Q: What does HSE06 on r2SCAN geometries give for an O atom (bonded to 1 In and 2 Ga; 3.31 Å from the defect) at an O vacancy holding two H (charge +2; as one H on metal and a hydroxyl; the missing O was bonded to 3 In and 1 Ga; nearest metals Ga at 1.9 Å, In at 2.3 Å, In at 2.4 Å, In at 2.6 Å and In at 3.5 Å) in a-InGaZnO₄ (low density, 5.53 g/cc) (remark: such values missed their lab check; a learned potential made the glass; includes a lasting rearrangement of the glass)?
A: The electric quadrupole coupling constant C_Q of the O-17 nucleus is 4.54 MHz.